Computed values

Within PET-MAD-S 1.6 (machine-learned potential), Sc8Sn3GeN2 (Amm2) is found to have a ΔH_f of -1.18 eV atom⁻¹. a VRh5(010) slab (#65) (22.5-Å-thick slab) was studied in SevenNet-l3i5 (machine-learned potential), where its surface energy equals 1.76 J m⁻². Within GGA-PBEsol, In2Ga3P3S3 (#25) is found to have a directional harmonic mean hole mass ⟨1/m_h*⟩⁻¹ of 0.781 mₑ, a G_VRH of 24.52 GPa, a modulus of elasticity (Hill average) of 62.69 GPa, a ν_VRH of 0.279, an aggregate compressional wave velocity V_P of 4.380 km s⁻¹ and a shear sound speed (polycrystalline) of 2.426 km s⁻¹. a TaSn2(101) slab (#140) (8.6-Å-thick slab) was studied in GGA-PBEsol, where its workfunction equals 4.38 eV. Within HSE06, the (100) surface of Ba2In3Bi2 (C2/m) (5.8 Å film) is found to have a calculated bandgap energy of 0.00 eV. Within r²SCAN, Nb incorporated on the Zr sublattice (Nb_{Zr}) in ZrPdAg (#129) (site fraction 1/8) is found to have an electronic DOS in a window of about ±0.4 eV centered on the Fermi energy of 0.509 states/eV per atom. In substituting for Sn in Zr6PdSn2 (P31m) (1 in 6) was studied in r²SCAN, where its substitution energy equals 0.71 eV. Within GGA-PBEsol, Br incorporated on the O sublattice (Br_{O}) (next to 1 Cu) in Ca2CuO3 (#71) (site fraction 1/15) is found to have an electronic DOS in a window of about ±0.4 eV centered on the Fermi energy of 0.177 states/eV per atom.